First-principles data

compound, case, theory, remark, oxygen–sulfur bond length [angstrom], O(adsorbate)-Si(surface) bond distance [angstrom], vertical distance above the highest heavy atom of the adsorbate-free surface [angstrom]
a-Si3N4 surface at coverages of 4.3 nm⁻² for NH2 and 4.3 nm⁻² for NH, "O atom (in CH3O3S; bonded to S, and to Si of the surface) of reacted MeSO3H (split into CH3O3S (on Si) and H (on N)), θ = 0.86 nm⁻²", r²SCAN+rVV10, "one small patch, and a learned potential made the glass; the surface is metastable, as it has a lower form; other products may be lower", 1.56, 1.72, 0.0